surface-hydroxylated m-HfO<sub>2</sub>(-111) (2.3 OH_t and 2.3 OH_br per nm²), C atom (bonded to 3 H and F) of intact adsorbed CH3F, at a coverage of 0.76/nm² by r2SCAN+rVV10 => bonded C–H distance 1.09 Å, bonded C–F distance 1.43 Å, height above the topmost non-hydrogen atom of the adsorbate-free surface 1.3 Å
(101) surface of α-cristobalite SiO<sub>2</sub> with a single-silanol density of 4.9 nm⁻², C atom (in CHMnO2; bonded to H and 2 O) of the adsorbed product of the step O-Mn(EtCp)* + HCOOH → O-Mn(O2CH)* + EtCpH (earlier: Mn(EtCp)2 binds at O-H and loses EtCp as EtCpH), at a coverage of 0.61/nm² by r2SCAN+rVV10 (remark: the product may have lower forms) => bonded C–H distance 1.10 Å, d<sub>min</sub>(C–O) 1.24 Å, longest C–O bond length 1.28 Å, height above the topmost non-hydrogen atom of the adsorbate-free surface 2.5 Å
Cl-terminated Si<sub>0.5</sub>Ge<sub>0.5</sub>(100)-(2×1) (one Cl per dimer atom), C atom (in CH3; bonded to 3 H, and to Ge of the surface) of reacted GaMe3 (split into C2H6ClGa (with Cl from the slab, on Cl) and CH3 (on Ge)), at a coverage of 0.82/nm² by r2SCAN+rVV10 (remark: one random arrangement of the alloy; other products may be lower) => bonded C–H distance 1.09 Å, C–Ge bond length to the surface 1.96 Å, height above the topmost non-hydrogen atom of the adsorbate-free surface -0.1 Å